We ran r²SCAN on Cd₇SSe₄Te₂ in R3̄m, No. 166 and found that its E_form is -0.6 eV/atom.